At the r2SCAN+rVV10 shifted to the HSE06 gap level, Na3BaSr2BiAs2 (space group Amm2) shows a static index of refraction (electronic only) of 2.93, an electronic contribution to the dielectric constant of 8.56, a n(589 nm) of 3.67, a birefringence Δn at long wavelengths of 0.038, a birefringence at a wavelength of 589 nm of 0.450 and an E_onset (direct absorption, α = 1/μm) of 1.50 eV. According to DFT-r2SCAN, orthorhombic LiMgN has a Pugh ratio (K/G) of 1.20, a v_l of 9.50 km s⁻¹, a sound velocity v_T (shear mode) of 5.97 km s⁻¹, a Debye-averaged speed of sound of 6.57 km s⁻¹, a Debye temperature of 899 K and a κ_L,min of 2.5 W/(m·K). At the DFT-r2SCAN level, CmO2 (space group Fm-3m) shows a 400–700 nm absorption cross section per volume of a sphere in water in the small-particle limit of 12 μm²/μm³ and a 700–1350 nm absorption cross section per volume of a sphere in water in the small-particle limit of 23 μm²/μm³. According to DFT-HSE06, Rb2MgBr3Cl (space group Immm) has a calculated energy band gap of 5.37 eV.